Simulation summary

When K2MgSnTe4 (I-42m, #121) is calculated with PBEsol, the effective mass of electrons is 0.32 m_e.
When neutral antisite Pd on the Fe sublattice in FePt6Pd (P4/mmm, #123) (calculated in a cell of 32 atoms) is calculated with r²SCAN, the average outward displacement of the defect's nearest neighbors is 0.036 Å and the largest displacement magnitude among host-lattice atoms is 0.044 Å.
We ran HSE06 on Al incorporated on the Zn sublattice in Ni3ZnC (Pm-3m, #221) (substitution level 1/8) and found that its N(E) within ~0.4 eV of EF is 0.449 states/eV per atom.
We ran HSE12 on La6AlSb2 (P-62m, #189) and found that its N(E) within ~0.2 eV of EF is 0.850 states/eV per atom.
We ran r²SCAN+D3(BJ)-ATM+SOC on the (001) Nb2VC2 surface (C2/m, #12) (22.1 Å thick layer) and found that its electron work function is 3.2 eV.
When Ga incorporated on the Al sublattice in τ-manganese aluminum (substitution level 1/16) is calculated with PBEsol, the N(E) within ~0.4 eV of EF is 0.587 states/eV per atom, the spin polarization ratio near the Fermi energy is -40.69 %, the net μ_spin per cell is 35.95 μB and the largest single-site spin moment (m_max) is 2.302 μB.
When neutral antisite Zr on the Ir sublattice (14-fold site) in ZrIr (P21/m, #11) (32-atom host supercell, Ir-rich regime) is calculated with HSE06 (remark: doubtful: it includes the strain energy of another functional's geometry), the formation energy is 5.2 eV.
When Si incorporated on the Cd sublattice in chalcopyrite cadmium germanium diphosphide (I-42d, #122) (substitution level 1/10) is calculated with LDA (remark: doubtful: it includes the strain energy of another functional's geometry), the substitution energy E_sub is 1.6 eV.
We ran PBEsol on a film, in (100) orientation, of Sr2RhCuO6 (approximately 10 Å thick) and found that its electron work function is 5.2 eV.
When ordered Ga0.5Al0.5P0.75Sb0.25 (P3m1, #156) is calculated with LDA (remark: doubtful: it includes the strain energy of another functional's geometry), the E_f is -0.4 eV atom⁻¹.
When chalcopyrite copper aluminium diselenide is calculated with AM05, the calculated largest gap near EF is 0.931 eV and the calculated ε(lowest unoccupied) − ε(highest occupied) is 0.931 eV. Experimentally, it has a band gap of 2.7 eV (chalcopyrite, direct).
We ran r²SCAN+D3(BJ) on a 2D sheet of Pd5SnSe2 and found that its electron work function is 5.0 eV.
We ran LDA on Bi substituting for Nb in Hf3NbN4 (R-3m) (1 in 4) and found that its N(E) within ~0.4 eV of EF is 0.330 states/eV per atom.
We ran r²SCAN+D3(BJ) on P substituting for Se (site 5 of 5) in Hf4S2Se5Te (Pm) (1 in 10) and found that its a is 6.500 Å, its unit-cell parameter b is 3.702 Å, its lattice parameter c is 12.56 Å, its ⟨d⟩ from the doped site to its 3 NNs is 2.507 Å and its change in cell volume per atom is -1.406 %.
When Co2PdPtNi8 (C2/m) is calculated with PBEsol, the density is 10.96 g/cm^3, the average nearest-neighbor distance ⟨dNN⟩ is 2.476 Å, the a is 7.112 Å, the unit-cell parameter b is 7.129 Å, the lattice parameter c is 5.601 Å and the angle between the a and c axes of the conventional cell is 108.5 deg.
When a neutral vacant H site in KBaCoH6 (F-43m, #216) (calculated in a cell of 36 atoms) is calculated with PBEsol, the net μ_spin per cell is 1 μB and the largest single-site spin moment (m_max) is 0.454 μB.
We ran PBEsol on Ir incorporated on the Mo sublattice (site 1 of 2) in delta-molybdenum mononitride (P63mc, #186) (4.17% Ir doping) and found that its N(E) within ~0.4 eV of EF is 0.399 states/eV per atom.
When GaAlSe3 (C2/m) is calculated with r²SCAN+D4 (remark: doubtful: it includes the strain energy of another functional's geometry), the E_f is -0.7 eV atom⁻¹.
We ran PBEsol+DMFT on Pd3Te2 (R32) and found that its largest lasting magnetic moment of any d shell in the paramagnetic regime is 0.024 μB, its maximum instantaneous local moment of a d shell is 0.736 μB and its quasiparticle mass enhancement factor m*/mb is 1.040.
When FeGeOSe (Pca21, #29) is calculated with HSE06 (remark: not the ground state), the calculated VBM–CBM gap is 1.4 eV.
We ran r²SCAN+rVV10 on neutral H at an interstitial site in LaAgOSe (P4/nmm, #129) (32-atom supercell, elemental reference states) and found that its formation energy is 2.3 eV.
We ran r²SCAN+rVV10 on a neutral vacant N site (next to 3 Cr and 3 V) in CrV2WN4 (P-6m2, #187) (calculated in a cell of 32 atoms) and found that its N(E) within ~0.4 eV of EF is 0.438 states/eV per atom.
We ran HSE06 on Sb2GeO5 (Cmc21) and found that its calculated VBM–CBM gap is 3.6 eV.
We ran vdW-DF3-opt2 on BaMg2P2O8 (P-3, #147) and found that its average volume per atom is 15 Å³/atom.